Relaxed structures from a DFT study of interstitial N at the C core of the 90° Shockley partial in SiC (F-43m)

They can include metastable forms and reference structures, such as a clean host or a free molecule. Learned potentials proposed many of the starting structures, and made any amorphous part.

The defect in the dipole's cell (C288NSi288, charge -1), relaxed in r2SCAN:
577
Lattice="15.0888 -15.1411 0.0158 16.9147 15.1411 -0.0209 0 0 12.3218" pbc="T T T"
C 12.054 -10.413 0.011
Si 13.835 -9.779 0.01
C 8.442 -7.879 0.017
C 13.822 -7.884 0.007
Si 15.607 -7.256 0.006
C 15.641 -5.366 0.006
C 20.925 -5.388 0.004
Si 22.701 -4.778 0.021
Si 6.6 -4.694 0.01
Si 17.429 -4.737 0.004
C 22.738 -2.917 0.03
C 27.85 -2.914 -0.002
C 6.524 -2.803 0.005
C 12.191 -2.824 0.001
C 17.526 -2.85 0.005
Si 2.875 -2.195 0.008
Si 14.03 -2.199 0.004
Si 24.477 -2.196 0.024
C 2.619 -0.308 0.03
C 14.286 -0.316 0.005
Si 0.813 0.321 0.001
Si 16.085 0.32 -0.004
Si 6.05 0.362 0.016
C 16.274 2.209 0
C 21.669 2.165 0
C 27.268 2.16 0.011
Si 18.078 2.841 0
Si 29.041 2.829 -0.004
Si 12.823 2.898 -0.001
C 18.152 4.734 0.001
C 23.544 4.689 0.029
C 12.867 4.762 0.002
Si 25.35 5.331 0.004
Si 14.629 5.377 0
Si 19.949 5.356 0.006
C 9.34 7.243 -0.008
C 14.637 7.254 -0.001
C 19.966 7.255 0.001
Si 11.103 7.858 0.011
Si 16.4 7.888 -0.005
Si 21.755 7.888 0.005
C 11.082 9.717 0.03
C 16.364 9.774 -0.011
C 21.731 9.79 -0.006
Si 12.824 10.361 -0.006
Si 18.127 10.409 -0.012
Si 10.911 0.501 0.138
Si 23.529 2.76 0.07
C 25.181 -0.431 0.753
Si 8.811 0.506 1.166
C 9.408 -2.732 1.449
C 26.66 -0.48 1.383
C 13.056 -12.934 1.547
Si 14.815 -12.295 1.55
C 14.739 -10.405 1.549
C 20.031 -10.367 1.53
Si 16.506 -9.771 1.547
C 11.129 -7.885 1.547
C 16.491 -7.885 1.545
C 21.777 -7.882 1.536
Si 12.929 -7.254 1.548
Si 18.262 -7.25 1.543
Si 23.548 -7.287 1.545
C 12.964 -5.353 1.548
C 18.29 -5.37 1.544
C 7.549 -5.295 1.547
Si 20.069 -4.753 1.542
Si 9.366 -4.66 1.508
Si 14.77 -4.731 1.547
C 20.143 -2.87 1.543
Si 21.924 -2.279 1.548
Si 26.956 -2.332 1.545
Si 11.336 -2.152 1.527
Si 16.689 -2.206 1.544
C 22.166 -0.381 1.503
C 16.908 -0.318 1.542
Si 18.722 0.311 1.524
Si 30.19 0.311 1.513
C 3.261 2.229 1.532
C 13.645 2.217 1.541
C 18.949 2.202 1.54
C 8.447 2.319 1.465
Si 15.423 2.848 1.542
Si 20.787 2.814 1.547
Si 4.982 2.905 1.516
Si 10.199 2.948 1.524
C 15.495 4.735 1.54
C 20.841 4.718 1.549
C 26.243 4.671 1.541
C 10.219 4.795 1.535
Si 6.697 5.404 1.506
Si 11.989 5.381 1.54
Si 17.274 5.368 1.541
C 11.99 7.242 1.545
C 17.291 7.259 1.537
C 22.665 7.257 1.549
Si 13.748 7.873 1.538
Si 19.07 7.892 1.538
C 13.717 9.747 1.536
C 19.041 9.788 1.532
Si 15.463 10.394 1.529
Si 20.821 10.432 1.533
C 15.377 12.279 1.517
Si 17.113 12.93 1.52
C 16.9 14.821 1.518
Si 11.13 -9.803 1.552
Si 7.543 -7.229 1.558
C 23.542 -5.444 1.553
Si 25.283 -4.802 1.593
C 25.238 -2.958 1.638
C 3.826 -2.812 1.553
C 14.872 -2.839 1.551
Si 5.61 -2.143 1.567
C 5.338 -0.256 1.612
C 11.752 -0.3 1.59
Si 3.482 0.344 1.562
Si 13.495 0.327 1.561
Si 26.266 2.729 1.556
Si 22.651 5.333 1.568
C 24.369 2.131 1.664
Si 23.919 0.247 1.904
C 9.089 -0.276 2.893
Si 8.599 -2.103 3.021
C 29.312 -0.336 3.017
Si 21.34 0.267 3.035
Si 27.451 0.265 2.967
Si 7.577 2.949 3.014
C 7.58 4.802 3.041
Si 14.469 12.914 3.047
C 15.717 -12.926 3.089
Si 17.465 -12.286 3.092
C 12.053 -10.419 3.089
C 17.396 -10.402 3.087
Si 13.835 -9.781 3.087
Si 19.15 -9.759 3.08
C 8.441 -7.88 3.096
C 13.824 -7.886 3.086
C 19.132 -7.888 3.082
Si 15.608 -7.256 3.085
Si 20.897 -7.271 3.078
Si 10.235 -7.23 3.084
C 15.645 -5.366 3.085
C 20.903 -5.416 3.083
C 10.255 -5.301 3.071
Si 22.671 -4.842 3.084
Si 12.079 -4.704 3.087
Si 17.432 -4.735 3.083
Si 6.651 -4.636 3.093
C 22.673 -3.018 3.087
C 27.856 -2.913 3.085
C 12.16 -2.806 3.098
C 17.531 -2.848 3.084
C 6.646 -2.668 3.091
Si 2.869 -2.198 3.087
Si 14.02 -2.192 3.094
Si 19.325 -2.223 3.08
C 2.629 -0.307 3.087
C 14.284 -0.309 3.118
C 19.537 -0.333 3.067
Si 0.829 0.323 3.071
Si 10.861 0.346 3.092
Si 16.089 0.323 3.096
C 11.013 2.236 3.059
C 16.278 2.212 3.083
C 21.652 2.162 3.106
C 27.252 2.168 3.067
C 5.822 2.352 3.068
Si 18.08 2.844 3.081
Si 29.035 2.822 3.061
Si 12.788 2.853 3.075
C 12.847 4.731 3.078
C 18.155 4.738 3.081
C 23.542 4.693 3.132
Si 25.35 5.331 3.088
Si 9.343 5.402 3.071
Si 14.618 5.361 3.079
Si 19.953 5.363 3.086
C 14.63 7.242 3.077
C 9.339 7.252 3.077
C 19.975 7.269 3.08
Si 11.106 7.853 3.086
Si 16.396 7.882 3.076
Si 21.77 7.908 3.085
C 11.089 9.705 3.099
C 16.363 9.769 3.07
C 21.762 9.832 3.074
Si 12.827 10.356 3.079
Si 18.125 10.407 3.07
C 18.03 12.296 3.061
Si 24.36 -2.347 3.215
Si 6.013 0.502 3.215
Si 23.527 2.769 3.189
C 23.834 -0.511 3.728
Si 8.105 0.511 4.25
C 22.302 -0.498 4.423
C 26.764 -0.381 4.526
C 8.437 2.32 4.549
C 13.043 -12.938 4.623
Si 14.81 -12.3 4.628
C 14.736 -10.409 4.628
C 20.029 -10.363 4.63
Si 11.149 -9.781 4.629
Si 16.504 -9.773 4.627
C 11.14 -7.872 4.623
C 16.489 -7.887 4.626
C 21.778 -7.88 4.619
Si 18.26 -7.253 4.622
Si 23.548 -7.281 4.633
Si 7.542 -7.231 4.637
Si 12.935 -7.248 4.625
C 12.971 -5.352 4.623
C 18.287 -5.375 4.624
C 23.545 -5.429 4.638
C 7.548 -5.299 4.633
Si 20.063 -4.764 4.622
Si 9.363 -4.663 4.623
Si 14.775 -4.73 4.625
C 20.136 -2.891 4.623
C 3.808 -2.831 4.622
C 14.883 -2.841 4.626
C 9.4 -2.734 4.619
Si 21.912 -2.328 4.61
Si 26.967 -2.277 4.607
Si 16.697 -2.205 4.625
Si 5.575 -2.144 4.628
C 16.931 -0.318 4.627
Si 3.419 0.335 4.647
Si 18.736 0.315 4.612
Si 30.167 0.308 4.573
C 3.254 2.229 4.622
C 13.632 2.22 4.622
C 18.943 2.207 4.623
Si 15.42 2.847 4.621
Si 20.771 2.822 4.627
Si 26.343 2.807 4.635
Si 4.978 2.911 4.62
Si 10.193 2.902 4.597
C 15.491 4.734 4.621
C 20.836 4.725 4.63
C 26.28 4.714 4.621
C 10.215 4.766 4.606
Si 6.699 5.402 4.592
Si 11.984 5.368 4.618
Si 17.273 5.366 4.621
C 11.989 7.229 4.621
C 17.289 7.256 4.618
C 22.662 7.264 4.631
Si 13.748 7.864 4.617
Si 19.068 7.888 4.62
C 13.721 9.735 4.613
C 19.037 9.781 4.611
Si 15.464 10.394 4.607
Si 20.814 10.423 4.613
C 15.377 12.283 4.593
Si 17.114 12.931 4.598
C 16.901 14.824 4.586
Si 25.306 -4.83 4.655
C 25.284 -2.981 4.689
Si 11.292 -2.154 4.652
C 5.163 -0.282 4.682
C 11.569 -0.27 4.697
Si 13.43 0.339 4.652
C 24.562 2.143 4.733
Si 22.644 5.346 4.651
Si 25.014 0.25 4.908
C 7.825 -0.284 5.96
C 27.857 -2.924 6.143
Si 8.318 -2.137 6.093
C 19.625 -0.336 6.111
C 29.369 -0.341 6.123
Si 21.501 0.265 6.064
Si 27.572 0.256 6.073
C 21.685 2.164 6.14
C 5.873 2.256 6.144
Si 7.587 2.935 6.101
C 7.578 4.789 6.127
Si 9.343 5.387 6.145
Si 12.83 10.349 6.148
C 18.033 12.298 6.144
Si 14.475 12.905 6.132
C 15.709 -12.927 6.172
Si 17.458 -12.284 6.173
C 12.054 -10.415 6.171
C 17.395 -10.397 6.168
Si 13.836 -9.779 6.17
Si 19.148 -9.741 6.162
C 8.442 -7.88 6.177
C 13.823 -7.883 6.167
C 19.137 -7.869 6.163
Si 15.609 -7.254 6.167
Si 20.908 -7.252 6.16
Si 10.24 -7.241 6.164
C 15.645 -5.364 6.167
C 20.928 -5.38 6.165
C 10.271 -5.328 6.151
Si 22.703 -4.784 6.179
Si 6.599 -4.694 6.172
Si 12.089 -4.716 6.163
Si 17.434 -4.733 6.166
C 22.757 -2.9 6.178
C 6.524 -2.803 6.166
C 12.192 -2.824 6.162
C 17.538 -2.845 6.165
Si 2.875 -2.195 6.171
Si 14.032 -2.198 6.166
Si 19.341 -2.22 6.158
C 2.618 -0.308 6.195
C 14.289 -0.315 6.167
Si 0.812 0.321 6.168
Si 16.091 0.322 6.159
Si 6.05 0.362 6.177
C 16.275 2.211 6.163
C 27.271 2.155 6.164
C 11.069 2.345 6.153
Si 18.079 2.842 6.163
Si 23.543 2.754 6.219
Si 29.043 2.826 6.154
Si 12.822 2.898 6.16
C 18.152 4.734 6.164
C 23.548 4.684 6.187
C 12.866 4.762 6.162
Si 25.351 5.33 6.165
Si 14.628 5.377 6.162
Si 19.949 5.356 6.169
C 9.34 7.24 6.153
C 14.636 7.253 6.161
C 19.965 7.255 6.163
Si 11.108 7.841 6.162
Si 16.399 7.888 6.158
Si 21.754 7.889 6.168
C 11.091 9.692 6.173
C 16.364 9.774 6.151
C 21.73 9.791 6.157
Si 18.127 10.41 6.151
Si 24.538 -2.345 6.278
Si 10.91 0.501 6.3
C 25.078 -0.526 6.657
Si 8.811 0.506 7.327
C 26.594 -0.507 7.451
C 9.408 -2.732 7.609
C 8.447 2.319 7.627
C 13.051 -12.937 7.708
Si 14.811 -12.297 7.712
C 14.738 -10.407 7.709
C 20.03 -10.367 7.691
Si 11.129 -9.807 7.712
Si 16.506 -9.771 7.708
C 11.129 -7.887 7.707
C 16.492 -7.884 7.706
C 21.775 -7.882 7.697
Si 12.929 -7.255 7.709
Si 23.545 -7.291 7.708
Si 7.544 -7.231 7.72
Si 18.264 -7.248 7.705
C 12.965 -5.353 7.709
C 18.295 -5.367 7.705
C 23.542 -5.445 7.715
C 7.549 -5.296 7.707
Si 25.306 -4.871 7.746
Si 9.366 -4.661 7.669
Si 14.772 -4.73 7.708
Si 20.073 -4.747 7.707
C 20.157 -2.864 7.703
C 3.825 -2.812 7.715
C 14.877 -2.838 7.71
Si 21.939 -2.259 7.717
Si 26.972 -2.343 7.686
Si 11.336 -2.152 7.688
Si 16.697 -2.205 7.705
Si 5.61 -2.144 7.729
C 22.172 -0.362 7.663
C 16.933 -0.318 7.694
Si 3.481 0.344 7.725
Si 13.496 0.328 7.722
Si 18.763 0.307 7.674
Si 30.163 0.308 7.677
C 3.261 2.229 7.694
C 13.645 2.219 7.702
C 18.961 2.198 7.697
Si 26.267 2.718 7.709
Si 15.423 2.849 7.704
Si 20.801 2.804 7.703
Si 4.982 2.905 7.677
Si 10.198 2.947 7.685
C 15.494 4.736 7.702
C 20.846 4.711 7.706
C 26.243 4.663 7.698
C 10.219 4.794 7.697
Si 22.656 5.324 7.729
Si 6.696 5.404 7.667
Si 11.989 5.379 7.701
Si 17.274 5.368 7.703
C 11.99 7.237 7.707
C 17.29 7.259 7.699
C 22.667 7.252 7.71
Si 13.746 7.873 7.701
Si 19.07 7.891 7.7
C 13.714 9.749 7.698
C 19.041 9.788 7.694
Si 15.461 10.396 7.691
Si 20.82 10.431 7.695
C 15.373 12.28 7.678
Si 17.108 12.93 7.682
C 16.885 14.822 7.681
C 25.294 -3.053 7.79
C 5.338 -0.256 7.774
C 11.752 -0.3 7.751
C 24.383 2.088 7.8
Si 23.97 0.2 7.889
C 9.089 -0.277 9.054
Si 27.353 0.251 9.147
C 15.715 -12.926 9.25
C 12.048 -10.425 9.25
C 17.395 -10.402 9.248
Si 13.831 -9.785 9.248
Si 19.15 -9.758 9.241
C 13.822 -7.889 9.247
C 19.134 -7.886 9.243
Si 15.607 -7.257 9.246
Si 20.899 -7.266 9.24
Si 10.236 -7.232 9.245
C 15.644 -5.368 9.246
C 20.909 -5.408 9.246
C 10.256 -5.302 9.231
Si 12.08 -4.705 9.248
Si 17.432 -4.736 9.246
C 27.85 -2.899 9.247
C 17.533 -2.849 9.243
Si 2.866 -2.198 9.248
Si 19.331 -2.228 9.247
Si 8.599 -2.104 9.182
C 2.625 -0.307 9.247
C 19.548 -0.338 9.231
C 29.263 -0.337 9.178
Si 0.822 0.322 9.231
Si 21.353 0.274 9.225
C 11.013 2.236 9.22
C 16.283 2.211 9.241
C 27.234 2.158 9.226
C 5.822 2.352 9.229
Si 18.087 2.839 9.239
Si 29.024 2.811 9.222
Si 7.577 2.949 9.175
Si 12.788 2.854 9.237
C 12.845 4.733 9.242
C 18.158 4.735 9.24
C 7.579 4.801 9.202
Si 25.353 5.325 9.248
Si 9.342 5.401 9.232
Si 14.617 5.363 9.241
Si 19.957 5.357 9.245
C 14.628 7.244 9.24
C 9.338 7.251 9.239
C 19.976 7.265 9.24
Si 16.395 7.883 9.238
Si 21.771 7.904 9.245
C 16.36 9.77 9.232
C 21.762 9.83 9.235
Si 12.822 10.361 9.243
Si 18.123 10.407 9.231
C 18.027 12.296 9.222
Si 14.462 12.918 9.21
Si 17.464 -12.286 9.253
C 8.442 -7.883 9.256
Si 22.676 -4.82 9.254
Si 6.651 -4.637 9.253
C 22.699 -2.983 9.254
C 12.162 -2.806 9.257
C 6.646 -2.669 9.252
Si 24.435 -2.391 9.317
Si 14.022 -2.192 9.253
N 24.308 -0.67 9.331
C 14.29 -0.309 9.274
Si 10.861 0.347 9.252
Si 16.099 0.322 9.25
C 21.665 2.164 9.267
Si 23.541 2.738 9.344
C 23.551 4.673 9.287
Si 11.108 7.844 9.253
C 11.093 9.688 9.268
Si 6.014 0.502 9.376
Si 8.105 0.512 10.411
C 23.622 -0.622 10.674
C 22.123 -0.476 10.733
Si 30.151 0.306 10.73
C 8.437 2.321 10.71
C 16.892 14.824 10.743
C 13.036 -12.94 10.783
Si 14.805 -12.303 10.788
C 14.733 -10.411 10.789
C 20.03 -10.363 10.791
Si 11.149 -9.78 10.791
Si 16.502 -9.776 10.788
C 11.141 -7.871 10.784
C 16.486 -7.891 10.787
C 21.778 -7.879 10.78
Si 18.257 -7.257 10.784
Si 23.547 -7.276 10.793
Si 7.543 -7.233 10.797
Si 12.935 -7.249 10.786
C 12.97 -5.352 10.783
C 18.281 -5.383 10.786
C 23.547 -5.425 10.8
C 7.549 -5.3 10.793
Si 20.055 -4.77 10.787
Si 25.307 -4.821 10.826
Si 9.363 -4.663 10.783
Si 14.774 -4.731 10.785
C 25.299 -2.984 10.838
C 20.123 -2.91 10.787
C 3.808 -2.831 10.782
C 14.881 -2.843 10.786
C 9.401 -2.735 10.78
Si 21.902 -2.317 10.797
Si 26.959 -2.267 10.787
Si 11.293 -2.154 10.812
Si 16.695 -2.207 10.784
Si 5.575 -2.145 10.788
C 26.72 -0.377 10.764
C 5.164 -0.282 10.842
C 16.928 -0.321 10.785
Si 3.419 0.335 10.806
Si 13.432 0.339 10.809
Si 18.732 0.311 10.776
C 3.254 2.229 10.782
C 13.633 2.22 10.782
C 18.945 2.203 10.784
Si 15.421 2.845 10.779
Si 20.776 2.816 10.793
Si 26.338 2.812 10.798
Si 4.978 2.911 10.78
Si 10.193 2.902 10.758
C 15.492 4.733 10.781
C 20.838 4.721 10.79
C 26.284 4.719 10.784
C 10.215 4.767 10.767
Si 22.648 5.337 10.807
Si 6.699 5.404 10.753
Si 11.983 5.371 10.784
Si 17.274 5.364 10.78
C 11.987 7.234 10.792
C 17.289 7.255 10.778
C 22.664 7.259 10.789
Si 13.746 7.869 10.781
Si 19.069 7.886 10.779
C 13.716 9.742 10.778
C 19.037 9.78 10.771
Si 15.46 10.397 10.77
Si 20.814 10.422 10.772
C 15.371 12.286 10.756
Si 17.109 12.931 10.759
C 11.57 -0.27 10.856
C 24.564 2.159 10.905
Si 24.999 0.3 11.33
C 7.825 -0.284 12.121
C 15.709 -12.927 12.33
Si 17.457 -12.285 12.332
C 17.394 -10.399 12.329
Si 19.147 -9.743 12.323
C 19.136 -7.873 12.324
Si 20.906 -7.253 12.321
Si 10.24 -7.24 12.325
C 10.27 -5.327 12.312
Si 12.089 -4.716 12.323
Si 19.325 -2.227 12.32
Si 8.318 -2.137 12.254
C 19.561 -0.338 12.308
C 29.383 -0.34 12.291
Si 21.394 0.264 12.278
Si 27.591 0.258 12.269
C 5.874 2.257 12.305
C 11.069 2.345 12.314
Si 7.587 2.936 12.262
C 7.578 4.791 12.287
Si 9.344 5.391 12.306
C 18.033 12.298 12.303
Si 14.472 12.907 12.3
